{"formula": "a-SiO2 with an OH site density of 4.1 sites/nm²", "case": "SiH3Cl adsorbed, 1.45 nm² cell", "xc": "transition-state theory on ωB97M-V//r²SCAN+rVV10", "remark": "not checked against measurements; one patch of a glass that a learned potential made; the slab has a lower form", "Arrhenius activation energy of molecular desorption (250 °C) [eV]": 0.48, "log10 of the rate constant of molecular desorption in s⁻¹ (150 °C)": 9.4, "log10 of the rate constant of molecular desorption in s⁻¹ (250 °C)": 10.5, "log10 of the rate constant of molecular desorption in s⁻¹ (350 °C)": 11.3, "log10 of the rate constant of molecular desorption in s⁻¹ (450 °C)": 11.8}
{"formula": "SiHBr* → SiH* + Br* on the Si-terminated tetragonal MoSi2(112) surface", "xc": "rev-vdW-DF2", "remark": "this method missed its lab check", "activation barrier from the adsorbed reactant [eV]": 0.14}
{"formula": "interface between SiO2 and Si(001) in model 2", "case": "Si dangling bond (backed by three Si, a centre of the Pb family) near the interface, 1.2 Å into the Si from interface 2, total charge 0, reaction: Si-H + H2O → Si-OH + H2", "xc": "DFT-r2SCAN", "remark": "one path at one site in one model; not checked against measurements", "reaction energy (final less initial state) [eV]": -0.33}
{"formula": "rhombohedral aluminum trifluoride", "case": "Fe_Al center", "xc": "DFT-HSE06", "distance from the Fe atom to its nearest neighbour, F (charge -1) [Å]": 1.98, "displacement of the Fe atom from the lattice site (charge -1) [Å]": 0.00}